Calculated properties

## the reaction AlCl3* → AlCl2* + Cl* on Al/Ir-terminated IrAl(110)
harmonic transition-state theory on r²SCAN+rVV10//rev-vdW-DF2 results
remark: the same calculation in rev-vdW-DF2 missed its lab check on barriers; the saddle is mainly another motion than the bond's breaking
lg(k_fwd/s⁻¹) at 200 °C: 11.1
lg(k_fwd/s⁻¹) at 300 °C: 11.4
lg(k_fwd/s⁻¹) at 400 °C: 11.6
log10 kb (s⁻¹ per site, unit coverages) at 300 °C: 10.7
log10 of the reaction probability per incident gas molecule at 300 °C: 0.0

## RuAl (Pm-3m), under a constant hydrostatic pressure of 8 GPa, in shear on (110) along [001], other stresses relaxed, stress and strain counted from the hydrostatic state
r2SCAN meta-GGA results
remark: run without spin, though a magnetic state lies lower at the highest stress; past the first instability in r2SCAN
min. Ru-Al distance at max. stress (neighbors defined at zero strain): 2.41 Å
maximum Ru–Al bond length at peak stress (bonds as defined in the unstrained crystal): 2.96 Å
shortest interatomic distance d(Ru–Ru) at the highest stress for pairs that were neighbours before straining: 2.92 Å
maximum Ru-Ru distance at maximum stress among pairs that are neighbors at zero strain: 3.06 Å
shortest interatomic distance d(Al–Al) at the highest stress for pairs that were neighbours before straining: 2.92 Å
maximum Al-Al distance at maximum stress among pairs that are neighbors at zero strain: 3.06 Å

## chlorine segregated at the Ir(111)∥TiN(001) coincidence interface, minimum-energy site, areal solute density 1/1.02 nm⁻², commensurate 16:11 surface cells, θ = 4.3°, ε(TiN) = 3.6%, 0.3%
r2SCAN meta-GGA results
remark: an idealized interface, with no sites tried inside the TiN
solute-to-nearest-Ti distance for the Cl solute: 2.33 Å
solute-to-nearest-Ir distance for the Cl solute: 2.33 Å
solute-to-nearest-N distance for the Cl solute: 2.88 Å
Cl solute charge from Bader analysis: -0.50 e
V_Voronoi of the Cl solute: 15.9 Å³

## rutile TiO2 with 2 Al for Ti and 1 O vacancy in 8 formula units, lowest arrangement found, (101) film at -1% biaxial strain, space group P1
r²SCAN+rVV10 results
remark: not checked against measurements
oxygen character of the valence-band-edge states: 0.98
Ti weight at the conduction band minimum (CBM): 0.89
O weight at the conduction band minimum (CBM): 0.09

## B-Ta2O5, Re_Ta defect
r2SCAN meta-GGA results
remark: the spin is unsure
Re site-projected magnetic moment inside the PAW augmentation sphere, defect charge +1: 0.74 Bohr magnetons
Re site-projected magnetic moment inside the PAW augmentation sphere, defect charge 0: 1.50 Bohr magnetons
Re site-projected magnetic moment inside the PAW augmentation sphere, defect charge -1: 2.29 Bohr magnetons
Re site-projected magnetic moment inside the PAW augmentation sphere, defect charge -2: 1.65 Bohr magnetons
Re site-projected magnetic moment inside the PAW augmentation sphere, defect charge -3: 0.93 Bohr magnetons

## AsOBr + O⁻ channel of DEA to gaseous AsO2Br
B2GP-PLYP-D3(BJ)//ωB97X-D3(BJ) results
remark: not checked against measurements
0 K thermochemical limit for the reaction: 1.45 eV

## one added water molecule (whole or as two hydroxyls) in amorphous In-Ga oxide (In:Ga = 1:2), at a site beside a void where it rests at charge 0 as two hydroxyls, with O bonded to Ga at 1.85 Å, Ga at 1.87 Å, and O bonded to In at 2.18 Å, In at 2.22 Å, Ga at 2.25 Å
HSE06 (relaxed in HSE06) results
remark: a learned potential made the glass; not checked against measurements, and a related check on crystals missed; one site in one model
E_2OH − E_molecule: -0.48 eV

## gaseous RhF4, 10 Pa mixed with 100 Pa of N2
unimolecular rate theory on PBE0-D3(BJ) results
remark: the same calculation in ωB97M-V missed its lab check on main-group rates
upper-limit log10 k_tot (k_tot in s⁻¹), single-step unimolecular dissociation, all channels, 100 °C: -21.8
upper-limit log10 k_tot (k_tot in s⁻¹), single-step unimolecular dissociation, all channels, 200 °C: -14.3
upper-limit log10 k_tot (k_tot in s⁻¹), single-step unimolecular dissociation, all channels, 300 °C: -9.5
upper-limit log10 k_tot (k_tot in s⁻¹), single-step unimolecular dissociation, all channels, 400 °C: -6.3
conservative (lower-bound) decomposition temperature, total one-step unimolecular rate of 0.01 s⁻¹: 610 °C

## amorphous In-Ga oxide (In:Ga = 3:1), In atom (bonded to 6 O; 3.85 Å from the defect) at an O vacancy (charge +2; the missing O was bonded to 4 In and 1 Ga; nearest metals Ga at 2.2 Å, In at 2.2 Å, In at 2.4 Å, In at 2.5 Å and In at 2.6 Å)
r2SCAN meta-GGA results
remark: not checked against measurements; a learned potential made the glass; includes a lasting rearrangement of the glass; without the cell's charged background, about 0.2 eV higher per unit of positive charge; with the core hole its sign may differ
In 1s binding energy shift in the initial-state approximation, relative to the In mean in the pristine film: -0.05 eV
initial-state ΔBE(In 1s) vs. the same atom without the defect: -0.03 eV

## InGaZnO4 in a low-density amorphous state at 5.24 g/cm³, Zn atom (bonded to 4 O; 3.40 Å from the defect) at an O vacancy (charge +2; the missing O was bonded to 1 In, 1 Ga and 1 Zn; nearest metals In at 2.6 Å, Zn at 2.9 Å and Zn at 3.4 Å)
LAK on r²SCAN geometries results
remark: such values missed their lab check; a learned potential made the glass; includes a lasting rearrangement of the glass
C_Q(⁶⁷Zn): -19.4 MHz

## an isolated pair of neutral H and Zn atoms, lowest electronic state found, relative to the separate atoms
scalar-relativistic Hartree-Fock results
remark: not checked against measurements
two-body interaction energy at 0.05 Å separation: 5920.4 eV
two-body interaction energy at 0.07 Å separation: 3725.0 eV
two-body interaction energy at 0.1 Å separation: 2193.3 eV
two-body interaction energy at 0.125 Å separation: 1539.7 eV
two-body interaction energy at 0.15 Å separation: 1132.0 eV
two-body interaction energy at 0.2 Å separation: 659.5 eV

## the reaction MoO2Cl2* → MoOCl2* + O* on Si-terminated Mo3Si(110)
optB88-vdW//rev-vdW-DF2 results
remark: this method puts whole depositions too far uphill
reaction energy for separately adsorbed reactants and products: 0.02 eV